Calculated properties

* orthorhombic La3AsO7 (space group Cmcm): r2SCAN atomic volume 15 Å^3/atom
* orthorhombic CaCu6Al5 (space group Fddd): r2SCAN interband imaginary permittivity ε″ at 0.5 eV 82, interband imaginary permittivity ε″ at 0.75 eV 58, interband imaginary permittivity ε″ at 1 eV 51, interband imaginary permittivity ε″ at 1.25 eV 38, interband imaginary permittivity ε″ at 1.5 eV 30, interband imaginary permittivity ε″ at 2 eV 24